First-principles data

[PET-OMat-S (machine-learned potential)] Zr4ZnAlC2 (P-6m2, No. 187): lowest optical phonon at the zone centre (negative if imaginary) = 52.90 cm⁻¹
[DFT (LDA)] ordered In0.75Ga0.25N (P3m1, No. 156): lowest optical phonon at the zone centre (negative if imaginary) = 65.06 cm⁻¹
[Stillinger-Weber (force field)] ordered ZnSe0.5Te0.5 (R3m, No. 160): lowest optical phonon at the zone centre (negative if imaginary) = 76.18 cm⁻¹
[DFT-PBE] BiSbS3, sheet: lowest optical phonon at the zone centre (negative if imaginary) = 46.69 cm⁻¹
[DFT-PBEsol] 4H-silicon carbide (P63mc, No. 186): lowest optical phonon at the zone centre (negative if imaginary) = 188.6 cm⁻¹, mean electronic relative permittivity = 7.180 [measured: electronic permittivity = 6.78 (4H, along c)]
[non-SCC DFTB+LJ (tight binding)] molybdenum disulfide (MoS2), nanosheet, +0.5% uniaxial strain along a shortest lattice vector: lowest optical phonon at the zone centre (negative if imaginary) = 479.5 cm⁻¹
[PBE+D3(BJ)] brucite (MgH2O2), +4.5% shear strain between [0001] and [1-100]: lowest optical phonon at the zone centre (negative if imaginary) = 280.1 cm⁻¹
[DFT-PBEsol] ordered Ba0.5Sr0.5HfO3 (Cmmm, No. 65): lowest optical phonon at the zone centre (negative if imaginary) = 20.03 cm⁻¹, mean electronic relative permittivity = 4.586, long-wavelength refractive index (mean over directions) = 2.141